the reaction Al(CH3)2Cl* → Al(CH3)2* + Cl* on Al-terminated Al3Ti(110) precovered with 6.4 I per nm², 1.4 nm² cell | harmonic transition-state theory on rev-vdW-DF2 (remark: this method missed its lab check on clean surfaces' barriers; the layer has a lower arrangement that the search missed; the saddle has no imaginary mode on a rigid slab; the surface itself rearranges; counts from the reactant's rearranged layer; the top may be too high, as its layer is in a higher form than the reactant's; may be too fast, as any rise to the separated fragments isn't counted) | log10(reaction probability per collision from the gas) at 300 °C, site blocking by the layer ignored -8.2
HCOOH* dissociation to CHOH* and O* on the Ru(10-15) surface with 1.8 preadsorbed EtCp ligands per nm², lateral cell area: 1.69 nm² | harmonic transition-state theory on r2SCAN+rVV10//rev-vdW-DF2 (remark: the same calculation in rev-vdW-DF2 missed its lab check on clean surfaces' barriers; any barrier to entering the layer is left out) | log10(reaction probability per collision from the gas) at 300 °C, site blocking by the layer ignored 0.0
*MoO2F2 → *MoO2F + *F on CO*-precovered Mo(110), 10.7 CO* nm⁻², lateral cell area: 1.12 nm² | harmonic transition-state theory on optB88-vdW//rev-vdW-DF2 (remark: the same calculation in rev-vdW-DF2 missed its lab check on clean surfaces' barriers; the barrier may be too high, as the path starts above the reactants' lowest state; the layer rearranges into a higher form than its reference, and a lower one may exist; any barrier to entering the layer is left out; may be too fast, as any rise to the separated fragments isn't counted) | log10(reaction probability per collision from the gas) at 300 °C, site blocking by the layer ignored -0.1
reaction Rh(C2H4)2(Cp)* → Rh(C2H4)2* + (Cp)* on Rh(111) precovered with 7.6 CO per nm², lateral cell area: 1.57 nm² | harmonic transition-state theory on rev-vdW-DF2 (remark: this method missed its lab check on clean surfaces' barriers; any barrier to entering the layer is left out; DFT didn't follow the whole path; may be too fast, as any rise to the separated fragments isn't counted) | log10(reaction probability per collision from the gas) at 300 °C, site blocking by the layer ignored 0.0
reaction MoCl4* → MoCl3* + Cl* on Si-terminated tetragonal MoSi2(112) precovered with 6.5 CH3 per nm², lateral cell area: 1.24 nm² | harmonic transition-state theory on optB88-vdW//rev-vdW-DF2 (remark: the same calculation in rev-vdW-DF2 missed its lab check on clean surfaces' barriers; the layer has a lower arrangement that the search missed; the surface itself rearranges; the layer rearranges into a higher form than its reference, and a lower one may exist; may include a further rebuilding of the surface; may be too fast, as any rise to the separated fragments isn't counted) | log10(reaction probability per collision from the gas) at 300 °C, site blocking by the layer ignored -1.5
reaction AlH3(N(CH3)3)* → AlH2(N(CH3)3)* + H* on Al/Ir-terminated IrAl(110) precovered with 3.9 Al per nm², lateral cell area: 1.02 nm² | harmonic transition-state theory on r2SCAN+rVV10//rev-vdW-DF2 (remark: the same calculation in rev-vdW-DF2 missed its lab check on clean surfaces' barriers; the barrier may be far too high, as the path may not begin at the reactant's lowest pose; the saddle has no imaginary mode on a rigid slab; an earlier saddle may be higher; may be too fast, as any rise to the separated fragments isn't counted) | log10 of the reactive sticking coefficient at 300 °C 0.0
reaction PtCl2(CO)2* → PtCl2(CO)* + CO* on Si-terminated PtSi(011) (axes b < a < c) precovered with 17.7 Pt per nm², lateral cell area: 1.58 nm² | harmonic transition-state theory on rev-vdW-DF2 (remark: this method missed its lab check on clean surfaces' barriers; the surface itself rearranges; may be too fast, as any rise to the separated fragments isn't counted) | log10 of the reactive sticking coefficient at 300 °C 0.0
elementary step SiHCl3* → SiCl3* + H* on the Si termination of TaSi2(10-12) at 17.7 nm⁻² Ta precoverage, lateral cell area: 1.53 nm² | harmonic transition-state theory on optB88-vdW//rev-vdW-DF2 (remark: the same calculation in rev-vdW-DF2 missed its lab check on clean surfaces' barriers; the layer has a lower arrangement that the search missed; the surface itself rearranges; the path may rise further; only an estimate, as no saddle converged; may be too fast, as any rise to the separated fragments isn't counted) | log10 of the reactive sticking coefficient at 300 °C 0.0
reaction Ru(C6H6)(chd)* → Ru(cyclo[CCHCHCHCHCH])(chd)* + H* on Al-terminated RuAl(100) precovered with 16.1 H per nm², 1.61 nm² cell, chd: 1,3-cyclohexadiene | harmonic transition-state theory on RPBE//rev-vdW-DF2 (remark: the barrier may be too high, as the path starts above the reactants' lowest state; any barrier to entering the layer is left out; may be too fast, as any rise to the separated fragments isn't counted) | log10(reaction probability per collision from the gas) at 300 °C, site blocking by the layer ignored -15.0
the reaction SiH2Cl2* → SiHCl2* + H* on Si-terminated tetragonal WSi2(112) precovered with 18.5 W per nm², 1.24 nm² cell | harmonic transition-state theory on RPBE//rev-vdW-DF2 (remark: the layer is metastable; only an estimate, as no saddle converged; may be too fast, as any rise to the separated fragments isn't counted; a reactant or product has no intact minimum; further bonds break past the saddle) | log10 of the reactive sticking coefficient at 300 °C 0.0
step HF* → F* + H* on the Al-terminated Al3Ta(110) surface with a F precoverage of 17.2 nm⁻², lateral cell area: 1.4 nm² | harmonic transition-state theory on RPBE//rev-vdW-DF2 (remark: the layer has a lower arrangement that the search missed; the surface itself rearranges; counts from the reactant's rearranged layer; the top may be too high, as its layer is in a higher form than the reactant's; may include a further rebuilding of the surface; the layer is metastable) | log10(reaction probability per collision from the gas) at 300 °C, site blocking by the layer ignored -14.9
*HCOOH → *COOH + *H on PF3*-precovered Ir(111), 2.9 PF3* nm⁻², lateral cell area: 1.03 nm² | harmonic transition-state theory on optB88-vdW//rev-vdW-DF2 (remark: the same calculation in rev-vdW-DF2 missed its lab check on clean surfaces' barriers; any barrier to entering the layer is left out) | log10(reaction probability per collision from the gas) at 300 °C, site blocking by the layer ignored -2.7
the reaction Ni(CH2CHCH2)2* → Ni(CH2CHCH2)(CH2CHCH)* + H* on Ni-terminated δ-Ni2Si(100) (axes b < a < c) precovered with 2.9 N(CH3)2 per nm², 1.05 nm² cell | harmonic transition-state theory on RPBE//rev-vdW-DF2 (remark: the layer rearranges into a higher form than its reference, and a lower one may exist; may be too fast, as any rise to the separated fragments isn't counted) | log10(reaction probability per collision from the gas) at 300 °C, site blocking by the layer ignored -21.2
the reaction Ni(tmeda)Cl2* → NiCl2* + tmeda* on Al/Ni-terminated NiAl(110) precovered with 21.9 Ni per nm², 1.64 nm² cell, tmeda: tetramethylethylenediamine | harmonic transition-state theory on optB88-vdW//rev-vdW-DF2 (remark: the same calculation in rev-vdW-DF2 missed its lab check on clean surfaces' barriers; the path may rise further; only an estimate, as no saddle converged; may be too fast, as any rise to the separated fragments isn't counted) | log10 of the reactive sticking coefficient at 300 °C 0.0
TiSi2(111) surface reaction SiH3N(CH3)2* → SiH2N(CH3)2* + H* (C54 structure, Si-terminated slab, 10.3 at./nm² of preadsorbed Cl), lateral cell area: 1.36 nm² | harmonic transition-state theory on optB88-vdW//rev-vdW-DF2 (remark: the same calculation in rev-vdW-DF2 missed its lab check on clean surfaces' barriers; the layer has a lower arrangement that the search missed; the surface itself rearranges; counts from the reactant's rearranged layer; the top may be too high, as its layer is in a higher form than the reactant's; may include a further rebuilding of the surface; may be too fast, as any rise to the separated fragments isn't counted) | log10(reaction probability per collision from the gas) at 300 °C, site blocking by the layer ignored -14.2
reaction Cu(hfac)(vtms)* → Cu(CF3C(O)CC(CF3)O)(vtms)* + H* on Al-terminated θ-CuAl2(001) precovered with 13.7 H per nm², 1.83 nm² cell, hfac: hexafluoroacetylacetonate, vtms: vinyltrimethylsilane, SiC5H12 | harmonic transition-state theory on r2SCAN+rVV10//rev-vdW-DF2 (remark: the same calculation in rev-vdW-DF2 missed its lab check on clean surfaces' barriers; the barrier may be far too high, as the path may not begin at the reactant's lowest pose; the surface itself rearranges; the layer rearranges into a higher form than its reference, and a lower one may exist; may include a further rebuilding of the surface; may be too fast, as any rise to the separated fragments isn't counted) | log10(reaction probability per collision from the gas) at 300 °C, site blocking by the layer ignored -11.0
reaction AlI3* → AlI2* + I* on Al/Sc-terminated Al3Sc(111) precovered with 2.5 (MeCp) per nm², lateral cell area: 2.03 nm² | harmonic transition-state theory on RPBE//rev-vdW-DF2 (remark: the surface itself rearranges; may include a further rebuilding of the surface; may be too fast, as any rise to the separated fragments isn't counted) | log10(reaction probability per collision from the gas) at 300 °C, site blocking by the layer ignored -9.6
reaction Ni(tmeda)Cl2* → Ni(CH3N(CH2)CH2CH2N(CH3)CH3)Cl2* + H* on Ni/Si-terminated NiSi(111) precovered with 2.6 N(CH3)2 per nm², 1.54 nm² cell, tmeda: tetramethylethylenediamine | harmonic transition-state theory on optB88-vdW//rev-vdW-DF2 (remark: the same calculation in rev-vdW-DF2 missed its lab check on clean surfaces' barriers; the barrier may be too low, as DFT didn't follow the whole path; may be too fast, as any rise to the separated fragments isn't counted) | log10(reaction probability per collision from the gas) at 300 °C, site blocking by the layer ignored -4.6
reaction Si3H8* → SiH3SiHSiH3* + H* on Si-terminated IrSi(011) (axes b < a < c) precovered with 2.5 CH2CHCH2 per nm², lateral cell area: 1.57 nm² | harmonic transition-state theory on RPBE//rev-vdW-DF2 (remark: the layer rearranges into a higher form than its reference, and a lower one may exist) | log10(reaction probability per collision from the gas) at 300 °C, site blocking by the layer ignored -22.6
reaction CoCp(CO)2* → Co(CO)2* + (Cp)* on Co/Si-terminated CoSi(100) precovered with 6.4 Cl per nm², lateral cell area: 1.56 nm² | harmonic transition-state theory on rev-vdW-DF2 (remark: this method missed its lab check on clean surfaces' barriers; the surface itself rearranges; the layer rearranges into a higher form than its reference, and a lower one may exist; any barrier to entering the layer is left out; DFT didn't follow the whole path; may be too fast, as any rise to the separated fragments isn't counted) | log10(reaction probability per collision from the gas) at 300 °C, site blocking by the layer ignored -8.3
Co(CO)4* → Co(CO)3* + CO* on Al/Co-terminated CoAl(110) with 17.6 Co/nm² preadsorbed, lateral cell area: 0.91 nm² | harmonic transition-state theory on optB88-vdW//rev-vdW-DF2 (remark: the same calculation in rev-vdW-DF2 missed its lab check on clean surfaces' barriers; may be too fast, as any rise to the separated fragments isn't counted) | log10 of the reactive sticking coefficient at 300 °C 0.0
Co(CO)3(NO)* → Co(CO)2(NO)* + CO* on Co-precovered, Si-terminated CoSi2(111) (5.4 Co/nm²), lateral cell area: 1.12 nm² | harmonic transition-state theory on r2SCAN+rVV10//rev-vdW-DF2 (remark: the same calculation in rev-vdW-DF2 missed its lab check on clean surfaces' barriers; may include the slab's own magnetism; no saddle was found on the path; may be too fast, as any rise to the separated fragments isn't counted) | log10 of the reactive sticking coefficient at 300 °C 0.0
the reaction Si3H8* → SiH3SiH2* + SiH3* on Si-terminated NbSi2(10-12) precovered with 6.5 Br per nm², 1.53 nm² cell | harmonic transition-state theory on r2SCAN+rVV10//rev-vdW-DF2 (remark: the same calculation in rev-vdW-DF2 missed its lab check on clean surfaces' barriers; the surface itself rearranges; the layer rearranges into a higher form than its reference, and a lower one may exist; only an estimate, as no saddle converged) | log10(reaction probability per collision from the gas) at 300 °C, site blocking by the layer ignored -24.2